{"compound": "vacancy-ordered double perovskite Cs2TeCl6", "system": "+2% biaxial strain in the (001) plane", "method": "r²SCAN", "density [g/cm³]": 3.334, "mean distance to the nearest neighbour [Å]": 2.822, "shortest distance from Cs to its first shell of neighbours [Å]": 3.745, "longest distance from Cs to its first shell of neighbours [Å]": 3.814, "strain normal to the (001) plane [%]": -1.819, "measured": "unstrained Cs2TeCl6 (Fm-3m): density 3.5 g/cm³"}
{"compound": "CaSbSe3", "space_group": "R-3, rhombohedral", "method": "PBE+D3(BJ)", "volume [Å³ per atom]": 28.8}